Cu(111) (clean) vs. a-SiO2 (4.1 OH nm⁻²), initial uptake of trimethylaluminium after the inhibitor bis(dimethylamino)dimethylsilane (100 Pa; a full layer wherever it stays), precursor at 10 Pa; transition-state theory on optB88-vdW//r2SCAN+rVV10 (no better than guessing on published processes) (remark: r2SCAN+rVV10 missed its lab check on sticking probabilities; first steps on ideal surfaces, not a film's selectivity; one patch of a glass that a learned potential made; the limits are for a further step that takes 1 s or no time; the slab has a lower form; this approach missed its lab check on selectivity; uptake on Cu(111) may be too high; uptake on SiO2 is rough); lower limit of log_10[R_uptake(Cu(111))/R_uptake(SiO2)] at 150 °C: -8.7; lower limit of log_10[R_uptake(Cu(111))/R_uptake(SiO2)] at 250 °C: -2.4; lower limit of log_10[R_uptake(Cu(111))/R_uptake(SiO2)] at 350 °C: -1.8; upper bound for the uptake rate on Cu(111) relative to that on SiO2, as log10, at 150 °C: 5.4; upper bound for the uptake rate on Cu(111) relative to that on SiO2, as log10, at 250 °C: 5.3; upper bound for the uptake rate on Cu(111) relative to that on SiO2, as log10, at 350 °C: 5.0
a-SiCN:H with 39 at.% H (modeled as Si36N22C28H54), reaction Si-N + H2 → Si-H + H-N of one molecule with one Si-N bond, at one 1.79 Å bond picked for a low transition state, with the attacked Si bonded to 1 N and 3 C, and the leaving N to 3 Si at angles of 106° and 115° to the bond; r2SCAN on r2SCAN+rVV10 geometries (remark: barely checked against measurements; the glass is a bond-switching model; other bonds change too; probably about 0.2 eV too low, to judge by coupled cluster on molecules; the highest of 2 saddles); saddle-point energy (isolated molecule + pristine glass taken as zero): 1.75 eV; transition-state energy above the molecule's lowest state beside the bond: 1.78 eV
α-cristobalite SiO2(101) surface with 4.9 single silanol groups per nm², N atom (in C4H13N2OSn; bonded to 2 C and Sn; one of 2 alike) of the adsorbed product of the step O-Sn(NMe2)3* + H2O → O-Sn(NMe2)2(OH)* + HNMe2 (earlier: Sn(NMe2)4 binds at O-H and loses NMe2 as HNMe2), coverage 0.61 per nm²; r2SCAN ΔSCF on r2SCAN+rVV10 geometries (remark: its lab check passed, but had no case like this; the product may have lower forms); N 1s core ionization energy (relative to the vacuum level of the surface with no adsorbate, calibrated using one experimental peak): 404.17 eV
gas-phase ion-pair formation e⁻ + Cu(acac)(OH2) → Cu(OH2)⁺ + acac⁻ + e⁻, acac: acetylacetonato; B2GP-PLYP-D3(BJ)//ωB97X-D3(BJ) (remark: not checked against measurements); minimum energy thermochemically required for the reaction at 0 K: 7.45 eV
non-crystalline In–Ga–Zn oxide with [In]:[Ga]:[Zn] = 5:1:6, O atom (bonded to 1 Ga and 3 Zn; 3.61 Å from the defect) at interstitial H (charge -1; as a hydroxyl; nearest metals Zn at 2.3 Å, Zn at 2.4 Å, Zn at 2.8 Å, Zn at 2.8 Å and In at 2.8 Å); r2SCAN (remark: such values missed their lab check; a learned potential made the glass; it may ionize in a larger cell; metals trap two of the electrons, and in HSE06 such forms are almost never as stable as charge +1; includes a lasting rearrangement of the glass); nuclear quadrupole coupling constant C_Q of ¹⁷O: -3.35 MHz; electric field gradient asymmetry parameter: 0.14
the aqueous half-reaction [Ir(NH3)(H2O)5]⁴⁺ + e⁻ ⇌ [Ir(NH3)(H2O)5]³⁺; r2SCAN-D4/SMD//B3LYP-D4 with 12 explicit outer waters (remark: the method's mean absolute error on like measurements is 0.30 V); E°_red (vs. SHE): 1.26 V
cubic scandium sesquioxide, interstitial H neighboring interstitial H (H_{i}–H_{i}), in its lowest form at each charge; r2SCAN (remark: the pair may not be bound; not checked against measurements); transition level ε(0/2+) measured from the VBM: 2.59 eV; pressure coefficient of the (+2/0) transition level relative to the valence band maximum: -5 meV/GPa; d[E_C − ε(+2/0)]/dP: 13 meV/GPa
AlSb in F-43m, O on Sb's site; r2SCAN+rVV10; number of unpaired electrons in the +1 charge state: 0.0; number of unpaired electrons in the 0 charge state: 1; number of unpaired electrons in the -1 charge state: 0.0; O site-projected magnetic moment inside the PAW augmentation sphere, defect charge 0: 0.04 μ_B
Cu(111) (clean surface), 1,2-ethanedithiol adsorbed, 0.88 nm² cell, gas at 10 Pa; transition-state theory on optB88-vdW//r2SCAN+rVV10 (remark: not checked against measurements); base-10 logarithm of the equilibrium fractional coverage of the intact adsorbate at 250 °C, without reactions: -4.4
W(110) (clean surface), reaction Hf(NMe2)4 → C8H23HfN4* + H* (by C-H scission; Hf(NMe2)4 = tetrakis(dimethylamido)hafnium) at a full inhibitor layer of CF3COOH (bound by CF3COOH → C2OF3* + O* + ½ H2; 3.4 per nm²), 1.48 nm² cell; optB88-vdW//r2SCAN+rVV10 (remark: not checked against measurements; a product has no bond to the surface, and might desorb); ΔE_r for forming the adsorbed products from the non-interacting reactants: -2.08 eV
a-HfO2 (6.7 OH/nm²), reaction C3H9OSi* + H* → C3H10OSi at a full inhibitor layer of (diethylamino)trimethylsilane (bound by SiMe3(NEt2) + H* → SiC3H9* + C4H11N; 2.5 per nm²), 1.19 nm² cell; transition-state theory on rev-vdW-DF2//r2SCAN+rVV10 (remark: r2SCAN+rVV10 missed its lab check on layers' densities and losses; one patch of a glass that a learned potential made); Arrhenius E_a,fwd at 250 °C: 1.09 eV; base-10 logarithm of the forward rate constant in s⁻¹ at 250 °C: 3.0; log k_b (base 10, backward reaction, s⁻¹) at 250 °C: 11.8; Arrhenius activation energy for desorption of the gaseous product at 250 °C: 0.70 eV; log10 of the first-order rate constant for desorption of the gaseous product in s⁻¹ at 250 °C: 11.3
pair of identically oriented H-MoTe2 monolayers gliding over each other from AbA BcB to AbA CaC stacking, at -2% biaxial strain, sites lettered from the bottom, anions in capitals; optB86b-vdW (remark: not checked against measurements; sensitive to the choice of valence shells); interlayer adhesion energy: 24.93 meV/Å²; barrier height along the sliding path: 19.71 meV per unit cell; barrier height per unit area along the sliding path: 1.914 meV/Å²; ideal interlayer shear strength: 488 MPa
a-TiO2 (4.1 OH/nm²), reaction O-H* + MoO2Cl2 → O-MoOCl2(OH)*, 1.46 nm² cell, gas at 10 Pa; transition-state theory on HSE06-D3(BJ)//r2SCAN+rVV10 (remark: r2SCAN+rVV10 missed its lab check on sticking probabilities; a lower path may exist; one patch of a glass that a learned potential made; with estimated vibrations); decadic logarithm of the rate coefficient in s⁻¹ for reaction out of the adsorbed state at 250 °C: 1.3
two-atom system of uncharged N and Ag in free space, lowest electronic state found, relative to the separate atoms; scalar-relativistic CCSD(T) (remark: not checked against measurements); potential energy of interaction with the atoms 1 Å apart: 44.33 eV; potential energy of interaction with the atoms 1.1 Å apart: 27.18 eV; potential energy of interaction with the atoms 1.2 Å apart: 16.45 eV; potential energy of interaction with the atoms 1.3 Å apart: 9.634 eV; potential energy of interaction with the atoms 1.4 Å apart: 5.399 eV; potential energy of interaction with the atoms 1.5 Å apart: 2.739 eV
interstitial H in amorphous In-Zn oxide (In:Zn = 1:3), 153-atom sample no. 6, Fermi level at the conduction band minimum, against ½H2; HSE06 (remark: a learned potential made the glass; not checked against measurements); formation energy E^f[X^q] of the lowest-energy site, q = +1: -1.49 eV; minimum formation energy across sites in the -1 charge state, excluding non-hydride configurations at -1: 1.04 eV
elemental tantalum (Ta) in Im-3m, no. 229, in shear on (123) along [11-1], other stresses relaxed; r2SCAN; linear-elastic shear modulus: 57 GPa